{"formula": "HfTiIr6", "sg": "#225", "xc": "AM05", "remark": "doubtful: it includes the strain energy of another functional's geometry", "ΔE_mix vs. Pm-3m TiIr3 and Pm-3m HfIr3 [meV atom⁻¹]": 17.53}